Simulation summary

## tetragonal MgMnPt2 (space group P4/mmm, No. 123)
r2SCAN meta-GGA results
imaginary dielectric function ε2 (interband only) at 3 eV: 11
imaginary dielectric function ε2 (interband only) at 5 eV: 6.8

## orthorhombic Mg5PdAu6 (space group Immm, No. 71)
r2SCAN meta-GGA results
imaginary dielectric function ε2 (interband only) at 0.5 eV: 98
imaginary dielectric function ε2 (interband only) at 0.75 eV: 54
imaginary dielectric function ε2 (interband only) at 1 eV: 32
imaginary dielectric function ε2 (interband only) at 1.25 eV: 23
imaginary dielectric function ε2 (interband only) at 1.5 eV: 17
imaginary dielectric function ε2 (interband only) at 2 eV: 14

## hexagonal Y3Mg3PtCuGa (space group P-6, No. 174)
r2SCAN meta-GGA results
imaginary dielectric function ε2 (interband only) at 0.5 eV: 54
imaginary dielectric function ε2 (interband only) at 0.75 eV: 52
imaginary dielectric function ε2 (interband only) at 1 eV: 29
imaginary dielectric function ε2 (interband only) at 1.25 eV: 25
imaginary dielectric function ε2 (interband only) at 1.5 eV: 23
imaginary dielectric function ε2 (interband only) at 2 eV: 21

## trigonal Sc3Cu2Au (space group P-3m1, No. 164)
r2SCAN meta-GGA results
imaginary dielectric function ε2 (interband only) at 0.5 eV: 88
imaginary dielectric function ε2 (interband only) at 0.75 eV: 26
imaginary dielectric function ε2 (interband only) at 1 eV: 12
imaginary dielectric function ε2 (interband only) at 1.25 eV: 7.1
imaginary dielectric function ε2 (interband only) at 1.5 eV: 7.1
imaginary dielectric function ε2 (interband only) at 2 eV: 5.7

## La5ZnAl4 (space group P4/mmm)
r2SCAN meta-GGA results
imaginary dielectric function ε2 (interband only) at 0.5 eV: 24
imaginary dielectric function ε2 (interband only) at 0.75 eV: 18
imaginary dielectric function ε2 (interband only) at 1 eV: 36
imaginary dielectric function ε2 (interband only) at 1.25 eV: 48
imaginary dielectric function ε2 (interband only) at 1.5 eV: 40
imaginary dielectric function ε2 (interband only) at 2 eV: 22

## tetragonal Ca4NTe2 (space group I4/mmm, No. 139)
r2SCAN+rVV10 results
imaginary dielectric function ε2 (interband only) at 3 eV: 2.0
imaginary dielectric function ε2 (interband only) at 5 eV: 12

## La3Ag2In7 (space group R-3m)
r2SCAN meta-GGA results
imaginary dielectric function ε2 (interband only) at 0.5 eV: 43
imaginary dielectric function ε2 (interband only) at 0.75 eV: 38
imaginary dielectric function ε2 (interband only) at 1 eV: 42
imaginary dielectric function ε2 (interband only) at 1.25 eV: 43
imaginary dielectric function ε2 (interband only) at 1.5 eV: 36
imaginary dielectric function ε2 (interband only) at 2 eV: 28

## orthorhombic Ca3Pt2Zn9 (space group Immm, No. 71)
r2SCAN meta-GGA results
imaginary dielectric function ε2 (interband only) at 0.5 eV: 97
imaginary dielectric function ε2 (interband only) at 0.75 eV: 70
imaginary dielectric function ε2 (interband only) at 1 eV: 41
imaginary dielectric function ε2 (interband only) at 1.25 eV: 32
imaginary dielectric function ε2 (interband only) at 1.5 eV: 22
imaginary dielectric function ε2 (interband only) at 2 eV: 13